- LiMgSn [F-43m], elements: Mg and Sn: r2SCAN meta-GGA minimum Mg/Sn site-exchange energy 0.42 eV